| Compound | Space group | Case | Functional | Remark | Result |
|---|---|---|---|---|---|
| IrPt4 | I4/m | -2% uniaxial strain along [110] | HSE06 | - | V/N 14.8 Å³ per atom |
| RuPtNiAl3 | P4mm | - | HSE06 | - | electronic DOS in a window of about ±0.4 eV centered on the Fermi energy 0.216 states/eV per atom |
| MgGe2 | R-3m | - | PET-OMAD-S (machine-learned potential) | - | V/N 20.5 Å³ per atom |
| CaAl2Te2Se2 | Pnc2 | - | MACE-MPA-0+D3(BJ) (machine-learned potential) | without LO-TO splitting | maximum zone-center phonon frequency (no LO-TO splitting) 389 1/cm |
| Cd3Ga2 | P-3m1 | - | HSE06 | - | ΔE_f 0.12 eV/atom |
| SrSnN2 | I-42d | - | PBEsol | doubtful | static ε_r 15.9 |
| Sc2GaC | R3m | on the lattice of Ti2GaC | r2SCAN+SOC | - | electronic DOS in a window of about ±0.2 eV centered on the Fermi energy 0.528 states/eV per atom; avg. Fermi velocity v_F 3.592 10⁵ m/s |
| Sc2CH2 | P-3m1 | - | r2SCAN+rVV10 | - | electronic DOS in a window of about ±0.2 eV centered on the Fermi energy 0.115 states/eV per atom |
| MgTlInSnS4 | I222 | - | AK13 | - | average electronic part of the relative permittivity 5.788; static refractive index n(0) averaged over directions 2.406 |
| PbHg2ZnTe4 | P3m1 | - | r²SCAN | - | crystal density 6.789 g/cm³; average nearest-neighbour interatomic distance 2.807 angstrom; lattice parameter along the a axis 4.543 angstrom; c 16.20 angstrom; average distance from the Pb site to its 4 nearest neighbors 3.150 angstrom |
| MoBr6 | P-31m | at 4.5 GPa | r2SCAN+D3(BJ) | - | V/N 24.8 Å³ per atom |
| TiAl2 | Cmcm | on the lattice of MoAl2 | TM | - | electronic DOS in a window of about ±0.2 eV centered on the Fermi energy 0.623 states/eV per atom |
| SrPbC4N4S4 | C2 | - | SevenNet-l3i5 (machine-learned potential) | - | ΔE_f -0.24 eV/atom |
| InGa5Al2Sb8 | R3m | - | PBEsol | - | computed bandgap energy 0.00 eV |
| KScO2 | P63/mmc | - | SCAN | - | V/N 13.6 Å³ per atom |
| MgCdZnO3 | P3m1 | at 10 GPa | PBEsol+D3 | - | V/N 12.3 Å³ per atom |